Calculated properties

When one impact of a neutral 5 eV Ar atom on graphite(0001) (incident at 60° from the normal, on a line that passes 1.80 Å from C at the top and 0.95 Å from C at the top, slab at 0 K, depths below the host's highest atom, negative above it) is calculated with r2SCAN molecular dynamics (remark: the total energy wasn't well conserved; one trajectory, not a mean), the kinetic energy of the target slab 72.8 fs into the simulation is 0.42 eV, the kinetic energy of the target slab 88.4 fs into the simulation is 0.58 eV, the kinetic energy of the target slab 104 fs into the simulation is 0.53 eV, the kinetic energy of the target slab 119.6 fs into the simulation is 0.57 eV, the kinetic energy of the target slab 150.7 fs into the simulation is 0.54 eV and the kinetic energy of the target slab 166.3 fs into the simulation is 0.59 eV.
We ran ωB97M-V//r2SCAN+rVV10 on aniline adsorbed on amorphous SiO2 with 4.1 F per nm² (1.45 nm² cell) (remark: not checked against measurements; one patch of a glass that a learned potential made; the slab has a lower form) and found that its molecular adsorption energy (negative if bound) is -0.77 eV.
We ran r2SCAN+rVV10 on (Gd, Nb) co-doped monoclinic Hf$_{0.5}$Zr$_{0.5}$O$_{2}$ (P21/c) with 12.5% Gd and 12.5% Nb on the cation sites (cell and ions relaxed to zero stress, single Hf$_{12}$Zr$_{12}$Gd$_{4}$Nb$_{4}$O$_{64}$ SQS cell) (remark: not checked against measurements) and found that its relative energy with respect to the ferroelectric Pca2_1 phase is -14.2 meV per formula unit.
We ran transition-state theory on optB88-vdW//r2SCAN+rVV10 on the reaction Mo(PhEt)2 → C16H19Mo* + H* (by C-H scission; Mo(PhEt)2 = bis(ethylbenzene)molybdenum) at a full inhibitor layer of butanethiol (bound by BuSH → C4H9S* + ½ H2; 5.9 per nm²), less one molecule per cell, on bare Mo(110) (1.54 nm² cell, gas at 10 Pa) (remark: not checked against measurements; an unconfirmed saddle; with estimated vibrations) and found that its Arrhenius activation energy E$_{a}$ with the adsorbed state as initial state, T = 250 °C is 1.60 eV, its log10[k(250 °C)/s⁻¹] for the adsorbed precursor state reacting is -2.9 and its log10 of the reverse rate constant in s⁻¹ at 250 °C is 6.5.